Calculated properties

Q: What does LAK on r2SCAN geometries give for an In atom (bonded to 5 O; 2.63 Å from the defect) at an O vacancy (charge +2; the missing O was bonded to 1 In and 2 Ga; nearest metals Ga at 1.9 Å, Ga at 2.0 Å, In at 2.6 Å, In at 3.0 Å and Zn at 3.5 Å) in a-InGaZnO4 (low density, 5.24 g/cc) (remark: such values missed their lab check, which had only other elements; a learned potential made the glass)?
A: The quadrupole coupling C_Q of ¹¹⁵In is 152 MHz.